Relaxed structures from a DFT study of interstitial O in Ge4SeS3 (P-1)

They can include metastable forms and reference structures, such as a clean host or a free molecule. Learned potentials proposed many of the starting structures, and made any amorphous part.

A periodic cell (Ge72OS54Se18, charge -2), relaxed in r2SCAN+rVV10:
145
Lattice="6.8548 8.5378 -10.6638 6.9353 8.5062 10.6651 10.3842 -8.4173 -10.6642" pbc="T T T"
S 15.327 -1.942 -17.712
Se 17.671 0.949 -17.659
Ge 14.56 1.177 -17.445
Ge 18.856 4.719 -14.652
Ge 13.056 4.765 -14.652
Ge 14.324 -0.897 -14.647
Ge 16.534 1.814 -14.641
Se 14.398 -3.422 -14.389
Se 13.205 2.239 -14.423
S 16.701 -0.565 -14.265
S 15.423 5.124 -14.348
S 21.213 5.127 -14.317
S 11.457 -3.393 -12.292
S 13.755 -0.577 -12.294
S 10.298 2.248 -12.286
S 16.073 2.272 -12.282
S 12.571 5.077 -12.282
S 18.341 5.1 -12.291
Ge 11.355 -0.968 -12.011
Ge 10.186 4.668 -11.973
Ge 15.967 4.693 -12.002
Ge 18.274 7.526 -11.952
Ge 13.701 1.831 -11.947
Ge 12.514 7.492 -11.911
Ge 10.416 -7.275 -9.469
Ge 13.952 3.96 -9.498
Ge 12.765 -4.441 -9.354
Ge 9.272 -1.669 -9.431
Ge 15.052 -1.621 -9.442
Ge 11.649 1.073 -9.417
Ge 8.145 4.043 -9.371
Ge 19.647 4.054 -9.441
Ge 10.502 6.757 -9.415
Ge 16.303 6.815 -9.415
Ge 21.937 6.872 -9.354
Ge 17.409 1.171 -9.345
S 12.66 -1.992 -9.179
S 11.569 3.484 -9.202
S 13.933 6.39 -9.187
S 19.522 6.471 -9.163
S 21.82 9.326 -9.161
S 10.349 -4.846 -9.146
S 9.241 0.742 -9.103
S 15.018 0.791 -9.093
S 17.277 3.59 -9.104
S 16.119 9.242 -9.11
S 10.345 9.114 -8.973
S 8.168 6.427 -8.949
S 11.261 6.139 -7.155
S 12.147 0.72 -7.055
S 16.762 6.41 -7.051
S 7.536 -4.938 -7.022
S 13.136 -4.649 -7.039
Se 9.783 -2.06 -6.962
S 6.375 0.739 -6.998
Se 14.374 3.618 -6.985
Se 18.981 9.301 -6.963
Se 15.523 -1.995 -6.933
Se 8.676 3.581 -6.931
Se 20.111 3.679 -6.937
Se 13.232 9.194 -6.933
Ge 9.924 -4.59 -6.759
Ge 12.311 -1.732 -6.793
Ge 11.25 3.811 -6.835
Ge 13.528 6.638 -6.812
Ge 19.173 6.767 -6.775
Ge 6.468 -1.679 -6.729
Ge 8.761 1.063 -6.728
Ge 14.49 1.086 -6.728
Ge 16.886 4.029 -6.741
Ge 5.276 4.158 -6.709
Ge 15.716 9.64 -6.739
Ge 7.726 6.884 -6.507
Ge 9.82 9.508 -6.53
O 9.388 7.72 -5.852
Ge 8.437 -1.008 -3.979
Ge 14.21 -1.009 -3.985
Ge 5.019 1.885 -3.961
Ge 10.778 1.913 -3.996
Ge 16.571 1.932 -3.987
Ge 13.017 4.672 -4.003
Ge 18.82 4.696 -3.982
Ge 15.392 7.598 -3.996
Ge 11.852 10.325 -3.954
Ge 17.634 10.351 -3.99
Ge 14.211 13.24 -3.961
Ge 7.247 4.652 -3.943
Ge 9.534 7.609 -3.92
Se 10.945 -0.622 -3.777
Se 9.76 5.019 -3.811
Se 15.53 5.066 -3.768
Se 5.17 -0.643 -3.738
Se 16.715 -0.595 -3.733
S 7.385 2.235 -3.667
S 13.154 2.27 -3.696
S 18.941 2.291 -3.67
S 12.001 7.922 -3.74
S 17.773 7.947 -3.703
Se 8.647 10.598 -3.678
Se 14.368 10.719 -3.745
S 16.582 13.599 -3.67
S 2.253 -0.633 -1.589
S 8.032 -0.606 -1.615
S 13.794 -0.569 -1.63
S 4.529 2.183 -1.585
S 10.29 2.244 -1.624
S 16.07 2.26 -1.628
S 12.597 5.103 -1.645
S 14.891 7.913 -1.629
S 13.737 13.557 -1.585
S 6.871 5.025 -1.542
S 11.481 10.71 -1.549
Ge 12.472 7.53 -1.4
Ge 2.141 1.786 -1.297
Ge 7.915 1.817 -1.311
Ge 13.678 1.851 -1.334
Ge 10.215 4.683 -1.332
Ge 16.016 4.681 -1.274
Ge 14.857 10.322 -1.26
Ge 11.354 13.13 -1.273
Ge 4.492 4.598 -1.215
Ge 6.788 7.444 -1.158
S 9.156 7.86 -1.171
Ge 13.67 15.971 -1.233
Ge 9.112 10.255 -1.108
Ge 10.343 6.896 1.12
Ge 11.629 1.174 1.23
Ge 5.812 1.088 1.289
Ge 8.109 3.929 1.33
Ge 13.934 3.994 1.308
Ge 12.786 9.7 1.33
S 5.718 3.512 1.622
S 11.546 3.584 1.579
S 8.004 6.351 1.635
S 13.832 6.419 1.572
S 10.398 9.3 1.645
S 12.691 12.128 1.611
S 8.675 3.514 3.666
Se 10.906 6.439 3.711
S 7.534 9.18 3.678
Ge 11.05 3.925 3.947
Ge 5.09 3.885 3.969
Ge 7.651 6.77 3.986
Ge 9.902 9.574 3.997
Ge 9.602 7.461 6.702

A periodic cell (Ge72OS54Se18), relaxed in r2SCAN+rVV10 with forces of up to 0.13 eV/Å left:
145
Lattice="6.8548 8.5378 -10.6638 6.9353 8.5062 10.6651 10.3842 -8.4173 -10.6642" pbc="T T T"
Ge 17.334 1.097 -20.08
Ge 14.536 1.168 -17.421
O 17.241 3.474 -16.467
Ge 16.682 2.068 -15.312
Ge 14.425 -0.915 -14.663
Ge 13.084 4.76 -14.594
Ge 18.891 4.819 -14.621
Se 13.253 2.239 -14.411
S 15.426 5.136 -14.264
S 21.283 5.159 -14.31
S 11.468 -3.405 -12.275
S 13.829 -0.593 -12.302
S 10.323 2.243 -12.266
S 16.101 2.288 -12.293
S 12.575 5.06 -12.233
S 18.386 5.094 -12.228
Ge 11.445 -0.968 -12.023
Ge 10.198 4.657 -11.969
Ge 13.81 1.843 -11.921
Ge 15.984 4.613 -11.902
Ge 12.513 7.477 -11.908
Ge 18.293 7.492 -11.912
Ge 9.225 -1.583 -9.575
Ge 15.109 -1.63 -9.462
Ge 17.367 1.215 -9.463
Ge 19.66 4.041 -9.452
Ge 12.92 -4.515 -9.354
Ge 11.654 1.138 -9.396
Ge 8.122 3.963 -9.445
Ge 13.914 3.997 -9.445
Ge 10.471 6.778 -9.362
Ge 16.238 6.818 -9.377
Ge 22.009 6.804 -9.368
S 10.45 -4.959 -9.156
S 12.726 -2.117 -9.11
S 9.231 0.776 -9.107
S 14.998 0.778 -9.095
S 11.535 3.547 -9.083
S 17.284 3.625 -9.091
S 8.079 6.374 -9.068
S 13.851 6.415 -9.076
S 19.626 6.456 -9.079
S 10.36 9.2 -9.069
S 21.916 9.246 -9.103
S 16.123 9.253 -9.084
S 7.422 -4.927 -7.15
Ge 9.586 -4.337 -7.169
Se 9.775 -1.995 -6.994
Se 15.551 -2.03 -6.955
S 6.36 0.715 -7.021
S 12.171 0.677 -7.022
Se 14.385 3.599 -6.951
S 5.213 6.333 -7.006
S 10.993 6.359 -7.009
S 16.767 6.411 -7.007
Se 18.989 9.305 -6.962
Se 8.611 3.573 -6.946
Se 20.137 3.649 -6.95
Se 7.487 9.133 -6.937
Se 13.221 9.256 -6.942
Ge 6.488 -1.682 -6.738
Ge 12.372 -1.716 -6.742
Ge 8.725 1.07 -6.728
Ge 14.546 1.074 -6.719
Ge 5.324 3.929 -6.71
Ge 11.124 3.953 -6.717
Ge 16.895 4 -6.721
Ge 7.598 6.62 -6.683
Ge 13.369 6.724 -6.711
Ge 19.137 6.762 -6.704
Ge 9.998 9.616 -6.697
Ge 15.723 9.67 -6.719
Ge 5.038 1.852 -3.969
Ge 10.782 1.893 -3.959
Ge 16.578 1.93 -3.972
Ge 13.027 4.667 -3.956
Ge 18.826 4.686 -3.968
Ge 9.63 7.573 -3.957
Ge 15.443 7.598 -3.978
Ge 11.885 10.333 -3.959
Ge 17.696 10.361 -3.973
Ge 14.249 13.236 -3.961
Ge 8.422 -1.027 -3.914
Ge 14.237 -0.998 -3.947
Ge 7.219 4.666 -3.927
Se 15.546 5.059 -3.776
Se 8.699 10.712 -3.781
Se 5.182 -0.675 -3.736
Se 10.936 -0.626 -3.73
Se 16.733 -0.59 -3.733
S 7.397 2.216 -3.666
S 13.161 2.265 -3.671
S 18.946 2.279 -3.678
Se 4.002 4.955 -3.746
Se 9.751 5.045 -3.748
S 6.373 7.685 -3.741
S 12.022 7.922 -3.676
S 17.818 7.944 -3.694
Se 14.399 10.713 -3.741
S 16.621 13.585 -3.667
S 2.275 -0.646 -1.595
S 8.027 -0.607 -1.563
S 13.818 -0.571 -1.593
S 4.53 2.153 -1.595
S 10.293 2.234 -1.6
S 16.079 2.261 -1.605
S 6.857 4.978 -1.554
S 12.61 5.086 -1.585
S 9.145 7.882 -1.607
S 14.935 7.9 -1.601
S 11.455 10.732 -1.595
S 13.775 13.55 -1.583
Ge 6.728 7.464 -1.433
Ge 2.15 1.774 -1.33
Ge 7.895 1.82 -1.324
Ge 13.692 1.843 -1.33
Ge 4.488 4.575 -1.264
Ge 10.209 4.648 -1.27
Ge 16.024 4.684 -1.312
Ge 12.521 7.529 -1.326
Ge 9.039 10.297 -1.302
Ge 14.889 10.326 -1.263
Ge 11.377 13.143 -1.301
Ge 13.701 15.955 -1.258
Ge 13.806 4.072 1.066
Ge 5.878 1.116 1.233
Ge 11.614 1.171 1.196
Ge 10.435 6.828 1.215
Ge 8.19 3.956 1.273
Ge 12.771 9.635 1.273
S 11.496 3.6 1.54
S 13.798 6.469 1.515
S 5.805 3.534 1.584
S 8.069 6.377 1.566
S 10.392 9.235 1.579
S 12.681 12.053 1.579
S 8.701 3.535 3.648
S 7.526 9.19 3.607
S 2.981 3.485 3.652
Se 10.923 6.431 3.712
Ge 11.056 3.911 3.944
Ge 7.677 6.805 3.93
Ge 9.883 9.542 3.949
Ge 5.343 3.86 3.956
Ge 9.619 7.444 6.701

A periodic cell (Ge72OS54Se18, charge -1, atomic moments summing to 0.7 μB), relaxed in r2SCAN+rVV10:
145
Lattice="6.8548 8.5378 -10.6638 6.9353 8.5062 10.6651 10.3842 -8.4173 -10.6642" pbc="T T T"
Se 17.828 0.857 -17.627
Ge 14.534 1.183 -17.364
Se 14.342 -3.388 -14.701
Ge 14.249 -0.857 -14.684
Ge 18.848 4.774 -14.652
Ge 16.493 1.852 -14.636
Ge 13.075 4.744 -14.609
Se 13.214 2.219 -14.359
S 16.618 -0.556 -14.34
S 15.447 5.099 -14.309
S 21.219 5.134 -14.341
S 11.514 -3.428 -12.27
S 13.772 -0.633 -12.28
S 16.085 2.257 -12.256
S 18.357 5.09 -12.271
S 10.291 2.243 -12.24
S 12.581 5.066 -12.241
Ge 10.192 4.667 -11.952
Ge 15.974 4.683 -11.953
Ge 11.386 -1.01 -11.947
Ge 13.721 1.794 -11.869
Ge 12.53 7.476 -11.879
Ge 18.304 7.503 -11.902
Ge 14.945 -1.743 -9.656
Ge 12.869 -4.395 -9.6
Ge 19.65 4.041 -9.462
Ge 10.41 -7.189 -9.422
Ge 9.322 -1.694 -9.371
Ge 17.269 1.208 -9.375
Ge 8.13 3.991 -9.42
Ge 13.93 3.966 -9.365
Ge 21.992 6.88 -9.394
Ge 11.654 1.125 -9.321
Ge 10.493 6.792 -9.348
Ge 16.219 6.829 -9.344
Ge 12.847 9.562 -9.316
S 10.165 -4.855 -9.068
S 12.57 -2.001 -9.083
S 9.252 0.739 -9.063
S 14.931 0.973 -9.057
S 11.541 3.554 -9.065
S 17.284 3.641 -9.087
S 8.09 6.413 -9.088
S 19.609 6.454 -9.091
S 10.424 9.201 -9.09
S 21.851 9.282 -9.073
S 13.849 6.416 -9.037
S 16.114 9.253 -9.04
S 5.212 6.363 -7.056
S 6.373 0.699 -7.003
S 12.138 0.746 -6.962
Se 20.144 3.629 -6.991
S 10.989 6.364 -6.986
S 16.754 6.414 -6.988
S 7.473 -4.953 -6.927
Se 9.758 -2.059 -6.882
Se 8.598 3.586 -6.931
Se 14.36 3.665 -6.863
Se 18.967 9.278 -6.907
Se 13.233 9.208 -6.836
Ge 9.967 9.68 -6.757
Ge 9.872 -4.603 -6.735
Ge 6.525 -1.708 -6.706
Ge 12.284 -1.673 -6.724
Ge 8.751 1.053 -6.706
Ge 14.526 1.121 -6.729
Ge 5.332 3.957 -6.749
Ge 11.115 3.964 -6.711
Ge 16.878 4.013 -6.713
Ge 7.583 6.748 -6.738
Ge 13.368 6.688 -6.66
Ge 19.129 6.752 -6.72
Ge 15.75 9.617 -6.651
Ge 14.224 -1.004 -3.987
Ge 5.062 1.852 -3.978
Ge 10.82 1.892 -3.954
Ge 16.579 1.913 -3.984
Ge 7.296 4.611 -3.954
Ge 18.77 4.685 -4.006
Ge 9.633 7.553 -3.959
Ge 14.233 13.233 -3.957
Ge 8.453 -1.036 -3.942
Ge 13.048 4.658 -3.932
Ge 15.414 7.567 -3.944
Ge 11.861 10.312 -3.946
Ge 17.648 10.336 -3.935
Se 16.73 -0.611 -3.754
Se 5.185 -0.661 -3.713
Se 10.96 -0.636 -3.723
S 7.431 2.207 -3.654
S 18.953 2.29 -3.694
Se 9.787 5.02 -3.719
Se 15.558 5.043 -3.698
Se 8.611 10.668 -3.743
Se 14.37 10.705 -3.708
S 13.19 2.253 -3.646
S 12 7.903 -3.636
S 17.786 7.932 -3.642
S 16.608 13.599 -3.642
S 2.253 -0.63 -1.585
S 8.051 -0.626 -1.569
S 13.818 -0.593 -1.602
S 4.564 2.151 -1.582
S 10.33 2.2 -1.579
S 16.102 2.229 -1.604
S 6.913 5.011 -1.554
S 12.639 5.06 -1.568
S 9.136 7.863 -1.585
S 14.914 7.898 -1.582
S 11.449 10.724 -1.576
S 13.733 13.559 -1.587
Ge 4.6 4.508 -1.528
Ge 2.121 1.788 -1.316
Ge 7.948 1.794 -1.28
Ge 13.712 1.824 -1.292
Ge 6.749 7.478 -1.29
Ge 12.529 7.483 -1.28
Ge 11.343 13.148 -1.309
Ge 10.266 4.618 -1.219
Ge 16.064 4.64 -1.208
Ge 9.075 10.284 -1.24
Ge 14.854 10.314 -1.223
Ge 13.662 15.976 -1.248
O 4.09 4.866 0.197
Ge 11.638 1.156 1.269
Ge 10.476 6.762 1.262
Ge 12.787 9.611 1.3
Ge 8.336 3.842 1.403
Ge 14.008 3.939 1.358
S 11.584 3.554 1.628
S 8.124 6.294 1.576
S 13.879 6.372 1.603
S 10.4 9.19 1.577
S 12.686 12.042 1.553
S 6.041 3.373 1.735
S 3.038 3.504 3.543
Se 5.16 6.33 3.602
S 7.503 9.165 3.626
S 8.799 3.49 3.759
Se 10.958 6.398 3.753
Ge 7.625 6.754 3.907
Ge 9.87 9.516 3.924
Ge 5.347 3.854 4.033
Ge 11.163 3.868 4.005
Ge 9.605 7.459 6.712

A periodic cell (Ge32OS24Se8, charge -2), relaxed in r2SCAN+rVV10 with forces of up to 0.12 eV/Å left:
65
Lattice="2.3529 -11.3034 -0.0003 -11.5463 -0.0593 -0.0006 -3.515 2.8268 -10.6645" pbc="T T T"
Ge -1.173 -7.324 -9.642
S -13.064 -5.088 -9.56
Ge -6.797 -7.47 -9.442
Ge -4.401 -4.667 -9.398
Ge -8.036 -1.86 -9.403
Ge -5.709 1.003 -9.374
Ge -11.389 0.971 -9.312
S -10.383 -2.227 -9.17
Ge -2.209 -1.787 -9.247
S -9.15 -7.902 -9.127
S -3.497 -7.893 -9.145
S -6.861 -5.074 -9.134
S -4.59 -2.21 -9.087
S -13.818 0.621 -9.101
S -8.083 0.574 -9.075
Ge -10.639 -4.734 -8.841
O -11.589 -4.07 -7.318
Se -0.541 -7.559 -7.123
S -3.922 -5.039 -7.074
S -10.928 0.581 -7.011
S -5.134 0.646 -7.028
Se -6.317 -7.822 -6.943
Se -7.496 -2.236 -6.927
Ge -3.756 -7.397 -6.776
Ge -10.875 -2.218 -6.787
Ge -2.773 1.181 -6.769
Ge -9.466 -7.602 -6.733
S -9.231 -5.284 -6.667
Ge -6.98 -4.794 -6.743
Se -1.905 -1.875 -6.72
Ge -5.002 -1.767 -6.737
Ge -8.624 0.919 -6.712
Ge -1.554 -4.385 -6.232
Ge -9.895 -9.606 -4.105
Ge -4.182 -9.524 -4.016
Ge -7.716 -6.841 -3.963
Ge -1.923 -6.719 -4.005
Ge -11.056 -3.985 -3.984
Ge -8.919 -1.201 -3.955
Ge -5.42 -3.862 -3.949
Ge -3.153 -1.049 -3.933
Se -10.988 -6.455 -3.769
Se -5.196 -6.394 -3.758
S -7.528 -9.258 -3.682
S -1.803 -9.143 -3.733
Se -12.175 -0.813 -3.716
Se -6.412 -0.751 -3.744
S -8.705 -3.591 -3.584
S -3.047 -3.453 -3.632
S 1.115 -9.226 -1.745
S -4.624 -9.192 -1.645
S -8.017 -6.426 -1.606
S -2.359 -6.306 -1.616
S -0.069 -3.551 -1.639
S -5.83 -3.529 -1.563
S -9.287 -0.739 -1.587
S -3.545 -0.644 -1.57
Ge -1.261 -9.515 -1.376
Ge -7.029 -9.618 -1.31
Ge -4.72 -6.764 -1.26
Ge -2.442 -3.911 -1.29
Ge -8.197 -4.016 -1.218
Ge -5.917 -1.101 -1.228
Ge -0.115 -1.127 -1.222
Ge -10.348 -6.932 -1.087

A periodic cell (Ge72OS54Se18), relaxed in r2SCAN+rVV10 with forces of up to 0.11 eV/Å left:
145
Lattice="6.8548 8.5378 -10.6638 6.9353 8.5062 10.6651 10.3842 -8.4173 -10.6642" pbc="T T T"
Ge 14.581 1.16 -17.386
Ge 14.287 -1.012 -14.622
Ge 16.48 1.79 -14.58
Ge 13.078 4.723 -14.632
Ge 18.847 4.764 -14.6
Se 13.223 2.203 -14.407
S 16.656 -0.607 -14.298
S 15.45 5.089 -14.324
S 21.218 5.138 -14.333
S 11.426 -3.365 -12.316
S 13.748 -0.602 -12.26
S 10.312 2.23 -12.257
S 12.585 5.048 -12.273
S 18.365 5.082 -12.252
S 16.077 2.238 -12.233
Ge 11.35 -0.974 -12.025
Ge 10.194 4.653 -11.991
Ge 15.971 4.662 -11.967
Ge 13.695 1.799 -11.92
Ge 12.528 7.466 -11.932
Ge 18.317 7.507 -11.908
Ge 10.521 -7.389 -9.436
Ge 9.281 -1.654 -9.438
Ge 15.114 -1.629 -9.437
Ge 11.606 1.158 -9.366
Ge 17.425 1.158 -9.383
Ge 8.115 3.965 -9.42
Ge 13.896 3.99 -9.443
Ge 19.689 4.016 -9.433
Ge 10.472 6.743 -9.372
Ge 16.249 6.798 -9.369
Ge 22.024 6.828 -9.365
S 9.226 0.754 -9.061
S 15.02 0.757 -9.067
S 11.519 3.565 -9.091
S 17.312 3.575 -9.106
S 8.075 6.383 -9.058
S 13.859 6.404 -9.068
S 19.635 6.438 -9.077
S 10.377 9.155 -9.106
S 16.156 9.223 -9.097
S 21.946 9.264 -9.097
S 10.4 -4.884 -9.021
S 12.664 -1.999 -9.002
Ge 12.556 -4.245 -8.935
S 7.546 -4.958 -7.014
S 6.373 0.701 -7.002
S 12.135 0.779 -6.981
Se 14.398 3.603 -6.957
S 5.206 6.351 -7
S 10.996 6.374 -7.008
S 16.777 6.384 -7.018
Se 13.241 9.253 -6.96
Se 19.015 9.281 -6.954
Se 9.741 -2.03 -6.912
Se 8.604 3.596 -6.931
Se 20.15 3.647 -6.939
Se 7.464 9.22 -6.945
Ge 9.975 9.513 -6.765
Ge 6.512 -1.699 -6.706
Ge 8.731 1.076 -6.688
Ge 14.525 1.095 -6.69
Ge 5.334 3.95 -6.674
Ge 11.115 3.969 -6.709
Ge 16.915 3.977 -6.732
Ge 7.574 6.683 -6.686
Ge 13.368 6.729 -6.703
Ge 19.146 6.749 -6.705
Ge 15.751 9.64 -6.736
Ge 9.849 -4.545 -6.58
Ge 12.213 -1.568 -6.535
Ge 10.818 1.903 -3.963
Ge 16.624 1.928 -3.97
Ge 13.037 4.677 -3.953
Ge 18.877 4.677 -4.01
Ge 9.685 7.534 -3.975
Ge 15.428 7.575 -3.993
Ge 17.649 10.35 -3.966
Ge 14.262 13.208 -3.984
Ge 8.441 -1.035 -3.938
Ge 14.235 -0.989 -3.928
Ge 5.033 1.884 -3.931
Ge 11.886 10.31 -3.95
Ge 7.27 4.653 -3.848
Se 9.828 5.013 -3.793
Se 15.554 5.049 -3.789
Se 14.393 10.687 -3.751
Se 5.191 -0.669 -3.747
Se 10.96 -0.632 -3.734
S 7.41 2.223 -3.654
S 13.185 2.264 -3.666
S 18.973 2.272 -3.68
S 12.052 7.911 -3.678
S 17.797 7.948 -3.708
Se 8.607 10.655 -3.739
S 16.627 13.551 -3.693
Se 4.009 4.939 -3.641
S 2.294 -0.739 -1.592
S 8.049 -0.623 -1.584
S 13.827 -0.578 -1.576
S 4.551 2.076 -1.572
S 10.317 2.224 -1.609
S 16.102 2.268 -1.607
S 12.657 5.076 -1.592
S 9.213 7.857 -1.612
S 14.953 7.884 -1.616
S 11.48 10.719 -1.588
S 13.755 13.522 -1.622
S 7.071 4.986 -1.523
Ge 2.16 1.736 -1.262
Ge 7.934 1.815 -1.319
Ge 13.725 1.859 -1.318
Ge 10.243 4.659 -1.297
Ge 16.019 4.702 -1.314
Ge 6.835 7.327 -1.289
Ge 12.56 7.488 -1.316
Ge 9.111 10.255 -1.259
Ge 14.88 10.3 -1.261
Ge 11.369 13.135 -1.317
Ge 13.729 15.931 -1.266
Ge 4.352 4.395 -0.801
O 3.037 3.509 0.373
Ge 5.901 1.066 1.209
Ge 11.668 1.141 1.227
Ge 10.484 6.809 1.233
Ge 8.276 3.932 1.264
Ge 13.963 3.989 1.277
Ge 12.791 9.631 1.302
S 5.901 3.507 1.573
S 11.601 3.561 1.594
S 8.117 6.351 1.578
S 13.856 6.402 1.58
S 10.409 9.221 1.604
S 12.684 12.044 1.598
S 8.751 3.505 3.636
S 7.547 9.165 3.649
S 2.995 3.466 3.711
Se 5.205 6.363 3.712
Se 10.95 6.407 3.724
Ge 5.428 3.865 3.917
Ge 7.717 6.77 3.947
Ge 11.112 3.883 3.963
Ge 9.91 9.542 3.977
Ge 9.621 7.429 6.719
Se 6.356 7.808 6.926

A periodic cell (Ge32OS24Se8), relaxed in r2SCAN+rVV10 with forces of up to 0.24 eV/Å left:
65
Lattice="2.3529 -11.3034 -0.0003 -11.5463 -0.0593 -0.0006 -3.515 2.8268 -10.6645" pbc="T T T"
Ge -8.12 -1.818 -9.653
Ge -10.208 -4.542 -9.597
Ge -1.116 -7.308 -9.413
Ge -6.788 -7.45 -9.3
Ge -2.259 -1.763 -9.349
Ge -11.467 1.026 -9.305
Ge -5.794 1.065 -9.348
Ge -4.477 -4.662 -9.235
S -9.193 -7.865 -9.052
S -3.482 -7.813 -9.08
S -12.809 -5.006 -9.084
S -10.471 -2.169 -9.084
S -8.152 0.775 -9.069
S -4.617 -2.222 -9.034
S -13.872 0.612 -9.049
S -6.83 -5.056 -8.934
S -9.739 -5.016 -7.022
Se -7.553 -2.154 -6.985
S -10.948 0.605 -6.967
S -5.206 0.645 -6.987
Se -0.588 -7.737 -6.916
S -3.961 -5.039 -6.89
Se -1.748 -2.114 -6.872
Se -6.348 -7.8 -6.827
Ge -9.605 -7.37 -6.705
Ge -3.816 -7.446 -6.707
Ge -1.573 -4.65 -6.731
Ge -10.768 -1.81 -6.716
Ge -5.088 -1.772 -6.694
Ge -8.562 0.964 -6.716
Ge -2.822 1.029 -6.703
Ge -7.418 -4.633 -6.607
Ge -4.031 -9.612 -4.116
Ge -1.82 -6.82 -4.115
Ge -9.934 -9.547 -3.963
Ge -11.11 -3.883 -3.961
Ge -8.862 -1.116 -3.971
Ge -7.807 -6.764 -3.926
Ge -5.362 -3.749 -3.894
Ge -3.099 -1.061 -3.945
Se -5.247 -6.333 -3.753
S -1.696 -9.202 -3.679
Se -10.94 -6.404 -3.691
Se -12.132 -0.759 -3.712
Se -6.336 -0.781 -3.689
S -7.565 -9.152 -3.641
S -8.745 -3.504 -3.608
S -2.986 -3.471 -3.633
S -4.581 -9.231 -1.651
S 1.17 -9.148 -1.569
Ge -4.438 -6.984 -1.619
S -8.145 -6.322 -1.553
S -2.285 -6.341 -1.643
S -0.07 -3.475 -1.575
S -9.266 -0.661 -1.577
S -5.829 -3.487 -1.511
S -3.459 -0.68 -1.547
Ge -7.052 -9.57 -1.297
Ge -1.204 -9.569 -1.256
Ge -2.451 -3.852 -1.287
Ge -8.242 -3.894 -1.226
Ge -11.647 -1.108 -1.209
Ge 1.068 -6.732 -1.15
Ge -5.84 -1.079 -1.144
O -5.283 -6.359 -0.216

A periodic cell (Ge32OS24Se8, charge -2), relaxed in r2SCAN+rVV10:
65
Lattice="2.3529 -11.3034 -0.0003 -11.5463 -0.0593 -0.0006 -3.515 2.8268 -10.6645" pbc="T T T"
Ge -6.824 -7.45 -9.519
Ge -2.393 -1.649 -9.539
Ge -12.584 -7.396 -9.361
Ge -10.242 -4.686 -9.397
Ge -4.491 -4.605 -9.398
Ge -8.072 -1.82 -9.352
Ge -11.47 0.981 -9.362
Ge -5.71 1.041 -9.298
S -9.2 -7.894 -9.241
S -6.877 -5.03 -9.232
S -3.435 -7.819 -9.089
S -4.73 -2.169 -9.086
S -8.125 0.62 -9.057
S -13.894 0.699 -9.057
S -10.398 -2.322 -8.973
S -12.583 -5.012 -8.937
S -9.479 -5.265 -7.183
S -4.183 -4.942 -7.096
Se -6.352 -7.812 -7.004
Se -1.916 -2.003 -6.975
S -5.162 0.646 -6.972
S -11.063 0.795 -7.05
Se -0.497 -7.754 -6.918
Se -7.525 -2.236 -6.909
Ge -9.453 -7.609 -6.848
Ge -3.869 -7.252 -6.76
Ge -7.185 -4.795 -6.826
Ge -5.017 -1.785 -6.711
Ge -8.734 0.968 -6.716
Ge -2.764 1.02 -6.685
Ge -1.483 -4.48 -6.496
Ge -10.929 -1.936 -6.528
O -11.351 -3.742 -5.862
Ge -9.912 -9.586 -3.989
Ge -4.14 -9.517 -3.999
Ge -7.701 -6.784 -4.006
Ge -1.935 -6.727 -3.975
Ge -5.28 -3.853 -3.967
Ge -8.846 -1.158 -3.998
Ge -3.03 -1.141 -3.996
Ge -11.163 -3.827 -3.935
Se -10.971 -6.415 -3.828
Se -5.187 -6.383 -3.757
S -8.677 -3.558 -3.756
S -7.547 -9.189 -3.677
S -1.782 -9.144 -3.663
Se -12.079 -0.817 -3.685
Se -6.338 -0.726 -3.729
S -2.888 -3.516 -3.609
S -4.621 -9.18 -1.629
S 1.142 -9.12 -1.621
S -8.105 -6.335 -1.65
S -2.293 -6.309 -1.581
S -5.798 -3.535 -1.599
S -9.248 -0.735 -1.598
S -3.46 -0.664 -1.601
Ge -8.224 -3.907 -1.399
Ge -7.008 -9.617 -1.301
Ge -1.226 -9.55 -1.31
Ge -10.492 -6.736 -1.341
Ge -4.669 -6.761 -1.236
Ge -2.413 -3.893 -1.16
S -0.053 -3.481 -1.198
Ge -5.825 -1.123 -1.239
Ge -11.618 -1.15 -1.113

A periodic cell (Ge32OS24Se8), relaxed in HSE06 with forces of up to 0.25 eV/Å left:
65
Lattice="2.3529 -11.3034 -0.0003 -11.5463 -0.0593 -0.0006 -3.515 2.8268 -10.6645" pbc="T T T"
Ge -4.839 -4.37 -9.964
Ge -2.398 -1.634 -9.574
Ge -1.108 -7.496 -9.399
Ge -6.855 -7.429 -9.442
Ge -8.007 -1.793 -9.395
Ge -10.174 -4.675 -9.31
Ge -11.451 0.975 -9.325
Ge -5.675 0.995 -9.336
S -3.437 -7.877 -9.065
S -12.64 -5.094 -9.087
S -7.054 -5.014 -9.134
S -4.739 -2.052 -9.115
S -9.2 -7.923 -9.025
S -10.371 -2.275 -9.045
S -8.063 0.615 -9.038
S -13.863 0.66 -9.025
S -4.099 -5.024 -7.111
Ge -1.984 -4.412 -7.118
S -9.696 -5.081 -6.972
Se -1.788 -2.07 -6.961
S -10.899 0.549 -6.981
S -5.169 0.621 -6.954
Se -0.514 -7.87 -6.891
Se -6.333 -7.796 -6.928
Se -7.555 -2.157 -6.896
Ge -9.528 -7.473 -6.652
Ge -3.847 -7.393 -6.731
Ge -7.346 -4.685 -6.725
Ge -10.743 -1.848 -6.69
Ge -5.041 -1.782 -6.694
Ge -8.524 0.96 -6.674
Ge -2.809 0.928 -6.626
O -1.119 -5.077 -5.785
Ge -1.65 -6.535 -4.707
Ge -3.943 -9.549 -3.953
Ge -9.867 -9.569 -3.92
Ge -7.591 -6.807 -3.938
Ge -11.024 -3.886 -3.926
Ge -5.271 -3.897 -3.855
Ge -8.81 -1.17 -3.901
Se -10.827 -6.398 -3.773
Ge -3.111 -1.129 -3.842
S -1.607 -9.366 -3.727
Se -5.097 -6.415 -3.656
Se -12.131 -0.791 -3.688
Se -6.322 -0.788 -3.696
S -7.483 -9.21 -3.638
S -8.635 -3.55 -3.592
S -2.93 -3.538 -3.491
S -4.532 -9.223 -1.585
S 1.188 -9.157 -1.578
S -8.064 -6.389 -1.574
S -9.212 -0.733 -1.553
S -5.783 -3.562 -1.504
S 0.007 -3.505 -1.495
S -3.457 -0.708 -1.488
Ge -1.238 -9.569 -1.439
S -2.306 -6.316 -1.444
Ge -6.921 -9.613 -1.317
Ge -10.441 -6.811 -1.323
Ge -8.16 -3.973 -1.27
Ge -4.649 -6.811 -1.174
Ge -2.41 -3.908 -1.153
Ge -11.588 -1.156 -1.222
Ge -5.833 -1.139 -1.211
